Compound	Symmetry	Functional	Remark	Magnetization M [μB per atom]
Th2CuTe6	Pm	LDA	-	0.0
Ca3Y(BO3)3	Cm	PBEsol	-	0.0
AgZn2GaTe4	I-4	r²SCAN+rVV10	-	0.0
(HF)(NF3)	P21	rev-vdW-DF2	-	0.0
SnZr2H	I4/mcm	r²SCAN	-	0.0
AgSiF5	I-4	r²SCAN+rVV10	-	0.0
CdPbF4	P4/mmm	r²SCAN	-	0.0
Cu2Ca3LiAs3	Amm2	r²SCAN	-	0.0
K5H(CN2)2	P4/ncc	r²SCAN	-	0.0
TaHfCN	R3m	r²SCAN	-	0.0
Pa2C2S	P-3m1	r²SCAN	-	0.0
CuY3GeO7	P63	r²SCAN	-	0.0
GaBa2SbS5	Pnma	r²SCAN+rVV10	-	0.0
TcMgB4	Pmmm	r²SCAN	the magnetic order is undecided	0.1
AlNa2O2	R-3m	PBEsol	-	0.0
Hg4SrBa	P6/mmm	r²SCAN	-	0.0